Simulation summary

* TiNb₃C₂As₂ (space group P3m1): GGA-PBEsol density of states N(E) averaged over approximately EF ± 0.2 eV 0.279 states/eV per atom, Voigt–Reuss–Hill shear modulus 137.7 GPa, Young's modulus (Voigt–Reuss–Hill average) 340.0 GPa, c11 359.0 GPa, c12 114.3 GPa, c13 154.1 GPa
* NiAs-type NbS (101̄0), 8.5 Å film: r2SCAN meta-GGA density of states N(E) averaged over approximately EF ± 0.2 eV 0.558 states/eV per atom
* Ni₄Zn, (110) surface slab, about 12 Å thick ({210} on the underlying cubic axes), with Pt for the outermost Ni: BEEF-vdW density of states N(E) averaged over approximately EF ± 0.2 eV 1.222 states/eV per atom, spin polarisation in the vicinity of the Fermi level -58.10 %, largest atomic spin magnetic moment 0.481 μB
* YScPd₂ (110) (space group P4/mmm), 4.7 Å film: r2SCAN meta-GGA (remark: doubtful) density of states N(E) averaged over approximately EF ± 0.2 eV 0.782 states/eV per atom
* L12 MnNi₃ (311) (space group Pm3̄m), 6.3 Å film: HISS density of states N(E) averaged over approximately EF ± 0.2 eV 0.231 states/eV per atom, spin polarisation in the vicinity of the Fermi level 1.19 %, largest atomic spin magnetic moment 4.319 μB
* MnPt2Al4 (space group R-3m), (0001) surface, 13.5 Å film: BEEF-vdW density of states N(E) averaged over approximately EF ± 0.2 eV 0.491 states/eV per atom, spin polarisation in the vicinity of the Fermi level -68.94 %, largest atomic spin magnetic moment 2.306 μB
* La₂NBi (space group P4/nmm): r2SCAN meta-GGA density of states N(E) averaged over approximately EF ± 0.2 eV 0.080 states/eV per atom
* CoPd (112̄0) (space group P6̄m2), 5.3 Å film: r2SCAN meta-GGA density of states N(E) averaged over approximately EF ± 0.2 eV 0.785 states/eV per atom, largest atomic spin magnetic moment 2.348 μB
* RhPd (101̄1) (space group P3̄m1), 9.1 Å film: DFT-LDA density of states N(E) averaged over approximately EF ± 0.2 eV 1.940 states/eV per atom
* Ba₂Pt₆GaAs (112̄0) (space group R3̄m), 6.7 Å film: r2SCAN+SOC (remark: doubtful: the average over energy may be far from the value at the Fermi level itself, and can even change the other way) density of states N(E) averaged over approximately EF ± 0.2 eV 0.554 states/eV per atom
* BaRhCu₂ (112̄0) (space group R3̄m), 8.5 Å film: r2SCAN+SOC density of states N(E) averaged over approximately EF ± 0.2 eV 0.516 states/eV per atom
* Ni3Ag3Sn2 (space group R-3m), (11-20) surface, 6.5 Å film: r2SCAN+rVV10 (remark: doubtful) density of states N(E) averaged over approximately EF ± 0.2 eV 0.483 states/eV per atom
* Au5CuBi4 (space group I4): GGA-PBEsol density of states N(E) averaged over approximately EF ± 0.2 eV 0.438 states/eV per atom, Voigt–Reuss–Hill shear modulus 22.33 GPa, Young's modulus (Voigt–Reuss–Hill average) 62.09 GPa, c11 134.3 GPa, c12 81.60 GPa, c13 71.17 GPa
* Ba2Sr6Ca (space group C2/m), (100) surface, 6.2 Å film: r2SCAN+SOC (remark: doubtful) density of states N(E) averaged over approximately EF ± 0.2 eV 1.915 states/eV per atom
* V5Ga3 (space group I-4m2), (100) surface, 9.1 Å film: GGA-PBEsol density of states N(E) averaged over approximately EF ± 0.2 eV 0.885 states/eV per atom
* Hf2TaGe6 (space group C222), (001) surface, 20.7 Å film: r2SCAN meta-GGA density of states N(E) averaged over approximately EF ± 0.2 eV 0.364 states/eV per atom
* NbSn2 (space group I4/mmm), (100) surface, 3.6 Å film: r2SCAN meta-GGA density of states N(E) averaged over approximately EF ± 0.2 eV 1.189 states/eV per atom
* Co₃Ni₃Cu (0001) (space group P6₃/m), 10.0 Å film: r2SCAN meta-GGA density of states N(E) averaged over approximately EF ± 0.2 eV 0.958 states/eV per atom, spin polarisation in the vicinity of the Fermi level -67.75 %, largest atomic spin magnetic moment 2.038 μB
* MgPd₈ (100) (space group I4/mmm), 4.1 Å film: GGA-PBEsol density of states N(E) averaged over approximately EF ± 0.2 eV 1.993 states/eV per atom
* ScHf₃C₂S₂ (space group P3m1): r2SCAN+D3(BJ)-ATM+SOC density of states N(E) averaged over approximately EF ± 0.2 eV 0.310 states/eV per atom
* LaSc2Al3 (space group P4/mmm), (110) surface, 12.2 Å film: r2SCAN meta-GGA density of states N(E) averaged over approximately EF ± 0.2 eV 0.526 states/eV per atom
* NbMnAs (101̄0) (space group P6̄2m), 5.6 Å film: r2SCAN meta-GGA (remark: not the ground state) density of states N(E) averaged over approximately EF ± 0.2 eV 0.546 states/eV per atom, spin polarisation in the vicinity of the Fermi level 17.44 %, largest atomic spin magnetic moment 3.963 μB
* Ti5VRh6 (space group Immm), (001) surface, 6.0 Å film: HSE06 hybrid DFT density of states N(E) averaged over approximately EF ± 0.2 eV 0.461 states/eV per atom
* UMn₄P₂ (100) (space group P4₂/mnm), 3.5 Å film: DFT-LDA (remark: doubtful) density of states N(E) averaged over approximately EF ± 0.2 eV 1.515 states/eV per atom, spin polarisation in the vicinity of the Fermi level -22.44 %, largest atomic spin magnetic moment 2.381 μB